First-principles data

1. Ti3InC2 (P63/mmc): r²SCAN crystal density 5.84 g/cm^3, decomposition energy ΔEd (compound minus competing phases) -16 meV per atom, cohesive energy 6.17 eV per atom, total density of states (TDOS) at EF 0.27 per eV per atom
2. FePd2Au (No. 123): r²SCAN crystal density 12.85 g/cm^3, decomposition energy ΔEd (compound minus competing phases) 23 meV per atom, cohesive energy 4.21 eV per atom, total density of states (TDOS) at EF 0.32 per eV per atom